{"compound": "complexation equilibrium [PtCl(OH)3(H2O)2] + H⁺ + Cl⁻ ⇌ [PtCl2(OH)2(H2O)2] + H2O in aqueous medium", "method": "r2SCAN-D4/SMD//B3LYP-D4 with no outer waters and a literature proton hydration energy", "remark": "not checked against measurements, and ωB97M-V/SMD's mean absolute error on binding constants is 8.1 log units", "log10 of the equilibrium constant at 25 °C": 12.9}
{"compound": "single gas-phase pair of neutral H and P atoms", "system": "lowest-energy spin-unrestricted solution found", "method": "scalar-relativistic r2SCAN", "expectation value of S² (0.6 Å apart)": 2.01, "expectation value of S² (0.7 Å apart)": 2.01, "expectation value of S² (0.8 Å apart)": 2.01, "expectation value of S² (0.9 Å apart)": 2.01, "expectation value of S² (1 Å apart)": 2.01, "expectation value of S² (1.1 Å apart)": 2.01}